DFT results

Compound  Case  Functional  Remark  Result
beta-SiC  point defect Ag_Si, net spin 2 μB at charge +1 and 3 μB at charge 0  HISS  such values missed their lab check  reorganisation energy λ for q = +1, starting at the q = 0 equilibrium geometry 0.22 eV; S (q = +1, from the q = 0 geometry) 3.3; effective harmonic phonon energy of the q = +1 potential energy curve in the +1/0 configuration coordinate diagram 53 meV; reorganisation energy λ for q = 0, starting at the q = +1 equilibrium geometry 0.23 eV; S (q = 0, from the q = +1 geometry) 3.4; effective harmonic phonon energy of the q = 0 potential energy curve in the +1/0 configuration coordinate diagram 55 meV
corundum (Al₂O₃)  Hᵢ-C_O, net spin 1 μB at charge +2 and 0 μB at charge +1, in a metastable form at charge +2  HISS  one charge is never the lowest (negative U); such values missed their lab check  reorganisation energy λ for q = +2, starting at the q = +1 equilibrium geometry 1.86 eV; S (q = +2, from the q = +1 geometry) 27; effective harmonic phonon energy of the q = +2 potential energy curve in the +2/+1 configuration coordinate diagram 64 meV; reorganisation energy λ for q = +1, starting at the q = +2 equilibrium geometry 2.14 eV; S (q = +1, from the q = +2 geometry) 29; effective harmonic phonon energy of the q = +1 potential energy curve in the +2/+1 configuration coordinate diagram 69 meV
GaN  V_Ga-Si_Ga, net spin 2 μB at charge 0 and 1 μB at charge -1  HSE06  the spin is unsure; such values missed their lab check  reorganisation energy λ for q = 0, starting at the q = -1 equilibrium geometry 0.52 eV; S (q = 0, from the q = -1 geometry) 12; effective harmonic phonon energy of the q = 0 potential energy curve in the 0/-1 configuration coordinate diagram 35 meV; reorganisation energy λ for q = -1, starting at the q = 0 equilibrium geometry 0.56 eV; S (q = -1, from the q = 0 geometry) 13; effective harmonic phonon energy of the q = -1 potential energy curve in the 0/-1 configuration coordinate diagram 38 meV
Si  Siᵢ-B_Si, net spin 1 μB at charge 0 and 0 μB at charge -1  HSE06  one charge is never the lowest (negative U); such values missed their lab check  reorganisation energy λ for q = 0, starting at the q = -1 equilibrium geometry 0.25 eV; S (q = 0, from the q = -1 geometry) 12; effective harmonic phonon energy of the q = 0 potential energy curve in the 0/-1 configuration coordinate diagram 22 meV; reorganisation energy λ for q = -1, starting at the q = 0 equilibrium geometry 0.24 eV; S (q = -1, from the q = 0 geometry) 11; effective harmonic phonon energy of the q = -1 potential energy curve in the 0/-1 configuration coordinate diagram 21 meV